Simulation summary

r2SCAN meta-GGA run on monoclinic HfO2 in P2_1/c, #14, Lu–Cu defect pair (Lu_Hf–Cu_i), most favourable atomic arrangement for each defect charge (remark: the supercell may bias an open shell's anisotropy; not checked against measurements) finished: P_min (q = +1, E_F at VBM), lowest principal value of the elastic dipole tensor P_ij (P > 0 for expansion) = 7.5 eV, elastic dipole tensor, middle principal component, q = +1, E_F at VBM, positive if the defect expands the lattice = 13.5 eV, P_max(q = +1, E_F = E_VBM), largest eigenvalue of the elastic dipole tensor (positive = expansion) = 20.2 eV
rev-vdW-DF2 run on hydroxylated α-cristobalite SiO2(101) (single silanols, 4.9 OH/nm²), band of the O-H stretch of hydrogen-bonded OH bonded to Si (one mode per cell) at the reacting site after the step O-H* + Hf(OEt)4 → O-Hf(OEt)3* + EtOH, computational cell 1.6 nm² in area (remark: not checked against measurements; the product may have lower forms) finished: IR intensity per cell with the field normal to the surface = 130 km/mol
r2SCAN+rVV10 run on Si(100)(2×1) with 0.5 ML OH and 0.5 ML H paired on each dimer, with OH confined to one side of the row, O atom (in CH2O; bonded to C, and to Si of the surface) of reacted HCHO (inserted into a surface Si-Si bond), coverage 0.85 × 10¹⁴ cm⁻² (remark: the surface is metastable, as it has a lower form; other products may be lower) finished: O–C bond length = 1.42 Å, interatomic distance of the O-Si bond (adsorbate to substrate) = 1.64 Å, height above the topmost non-hydrogen atom of the adsorbate-free surface = -0.3 Å
r2SCAN meta-GGA run on Ru in P6_3/mmc, #194, pair of substitutional tungsten (replacing ruthenium) and interstitial hydrogen atoms, separated by 4.51 Å, 1 host atom adjacent to both, 6 Ru around H, 96-site supercell finished: relaxation volume change ΔV_rel on pairing = 0.0 Å^3, maximum displacement d_max of the host atoms = 0.05 Å, Bader charge on W = 0.88 e, nearest W–Ru separation = 2.63 Å, displacement of W from the ideal lattice site = 0.01 Å, Bader charge on H = -0.20 e
r2SCAN meta-GGA run on a-InGaZnO4 (cooling rate 3 K/ps), O atom (bonded to 1 In, 1 Ga and 1 Zn; 2.24 Å from the defect) at an O vacancy (charge +2; the missing O was bonded to 1 In, 1 Ga and 1 Zn; nearest metals In at 2.1 Å, Ga at 2.4 Å, Zn at 2.7 Å, Ga at 3.6 Å and Ga at 3.7 Å) (remark: not checked against measurements; a learned potential made the glass; includes a lasting rearrangement of the glass; without the cell's charged background, about 0.2 eV higher per unit of positive charge; with the core hole its sign may differ) finished: initial-state chemical shift of the O 1s binding energy from its mean in the defect-free film = 0.15 eV, initial-state O 1s core-level binding energy shift relative to the same atom in the defect-free structure = 0.64 eV
r2SCAN meta-GGA run on zirconium nitride ZrN in Fm-3m, #225, N-site Bi (Bi_N), chemical-potential range limited by precipitation of the pure elements or by vacancies forming spontaneously, without other compounds as competing phases (remark: not checked against measurements) finished: solution energy of Bi under Zr-rich conditions, relative to bulk Bi = 7.97 eV, solution energy of Bi under N-rich conditions, relative to bulk Bi = 10.18 eV
r2SCAN ΔSCF on r2SCAN+rVV10 geometries run on bare a-Al2O3, surface Al atom (bonded to 4 O, and to Cl of the adsorbate; 1.0 Å below the adsorbate-free surface's top heavy atom) beside reacted BCl3 (split into BCl2 (on Al and O) and Cl (on Al)), coverage 0.90 × 10¹⁴ cm⁻² (remark: its lab check passed, but had no case like this; one small patch, and a learned potential made the glass; its calibration, in a metal, may not carry over; other products may be lower) finished: Al 2p3/2 core ionization energy (relative to the vacuum level of the surface with no adsorbate, calibrated using one experimental peak) = 80.61 eV
r2SCAN with half a core hole run on indium gallium oxide (amorphous, 1 In per 2 Ga), O atom (of a hydroxyl; neighbours In at 2.16 Å (which has 6 O), In at 2.20 Å (5 O), Ga at 2.26 Å (6 O); H at 0.989 Å; 0.99 Å from the defect) at interstitial H (charge +1; as a hydroxyl; nearest metals Ga at 2.3 Å, In at 2.5 Å, In at 2.5 Å, Ga at 2.7 Å and Ga at 2.9 Å), broadening width 1 eV, energies corrected to reproduce the experimental peak in ZnO (remark: such values missed their lab check; a learned potential made the glass) finished: oxygen K-edge XAS onset (0.25 Mb cross-section threshold) = 533.32 eV, center of gravity of the O K-edge absorption from 528 to 548 eV = 540.05 eV, O K-edge NEXAFS peak position (1st of 2) = 534.8 eV, O K-edge XAS peak position (peak 2 of 2) = 540.4 eV
LDA on rescaled PBEsol geometries run on Pt in Fm-3m, #225, open [11-2] step on the (111) surface, no reconstruction, monolayer-high (remark: not checked against measurements; fitted to a few narrow terraces) finished: step-step interaction coefficient A (energy per unit length A/w², terrace width w) = 1451 meV Å
HSE06 hybrid DFT run on ordered Mg0.25Zn0.75Se in P-43m, #215, Zn-site Fe (Fe_Zn), atomically ordered alloy, each species in equilibrium with its pure elemental phase (remark: a hybrid suits this metal reservoir poorly; not checked against measurements) finished: E_form (E_F at midgap) = 0.36 eV, thermodynamically stable charge state at E_F = E_VBM + E_g/2 = 0.00 e, ΔE_f(q = +1) with the Fermi energy at the VBM = -0.07 eV, ΔE_f(q = 0) with the Fermi energy at the VBM = 0.36 eV
RPBE on r2SCAN geometries run on Sc-Al compound ScAl in Pm-3m, #221, Al-site Ge (Ge_Al), chemical-potential range limited by precipitation of the pure elements or by vacancies forming spontaneously, without other compounds as competing phases (remark: not checked against measurements) finished: solution energy of Ge under Sc-rich conditions, relative to bulk Ge = -0.94 eV, solution energy of Ge under Al-rich conditions, relative to bulk Ge = -0.08 eV
PBE0-D3(BJ)//ωB97X-D3(BJ) run on gas-phase dissociative ionization e⁻ + SbMe2(NEtMe) → SbMe2⁺ + NEtMe + 2 e⁻ (remark: not checked against measurements) finished: thermochemical threshold at 0 K = 9.61 eV
binary-encounter-Bethe (BEB) theory on G0W0 levels//ωB97X-D3(BJ) run on gaseous SbCl3(NH3), name: amminetrichloroantimony (remark: not checked against measurements) finished: electron-impact total ionization cross section (TICS) at 70 eV = 18.6 Å², electron-impact total ionization cross section (TICS) at 100 eV = 17.6 Å², electron-impact total ionization cross section (TICS) at 200 eV = 13.3 Å², electron-impact total ionization cross section (TICS) at 500 eV = 7.55 Å², electron-impact total ionization cross section (TICS) at 1000 eV = 4.51 Å²
LAK on r2SCAN geometries run on amorphous oxide with a metal composition of In:Ga:Zn = 2:1:2, Ga atom (bonded to 5 O; 3.38 Å from the defect) at an O vacancy holding two H (charge +2; as one H on metal and a hydroxyl; the missing O was bonded to 2 In and 1 Zn; nearest metals In at 1.8 Å, Zn at 2.5 Å, Zn at 2.7 Å, In at 2.8 Å and Zn at 3.2 Å) (remark: such values missed their lab check; a learned potential made the glass; the structure isn't a minimum in HSE06; includes a lasting rearrangement of the glass) finished: C_Q(⁷¹Ga) = 18.5 MHz
r2SCAN+rVV10 run on tetragonal BaTiO3 (001) (space group P4mm) grown on SrO-terminated SrRuO3(001) and capped by SrO-terminated SrMoO3(001), in short circuit, 17 cation planes thick, ending in TiO2, cubic perovskite SrRuO3 and cubic perovskite SrMoO3 strained to fit the film, abrupt single-domain model, polarized away from the top interface, planes counted from the interface that the polarization points away from (remark: not checked against measurements) finished: average Bader charge of the cations in cation plane 13 = 2.29 e, average Bader charge of the cations in cation plane 14 = 1.56 e, average Bader charge of the cations in cation plane 15 = 2.29 e, average Bader charge of the cations in cation plane 16 = 1.56 e, average Bader charge of the cations in cation plane 17 = 2.28 e
r2SCAN with semicore states run on gallium zinc oxide (amorphous, 1 Ga per 1 Zn), Ga atom (bonded to 5 O at 1.88 to 1.97 Å), melt-quench model no. 8, without defects (remark: such values missed their lab check; a learned potential made the glass) finished: C_Q(⁷¹Ga) = 15.5 MHz